Calculations on Sr$_{2}$GeO$_{4}$ (Fddd, No. 70) with r²SCAN yield a phonon free energy at 50 K of 59 meV atom⁻¹, a phonon free energy at 100 K of 57 meV atom⁻¹, a phonon free energy at 200 K of 45 meV atom⁻¹, a phonon free energy at 298 K of 24 meV atom⁻¹, a phonon free energy at 600 K of -75 meV atom⁻¹ and a phonon free energy at 1000 K of -263 meV atom⁻¹.